Computed values

Compound & Space group & Functional & Energy of formation [eV/atom] \\
\hline
trigonal barium osmium oxide (BaOs$_{2}$O$_{6}$) & P$\bar{3}$1m, no. 162 & r2SCAN & -1.67 \\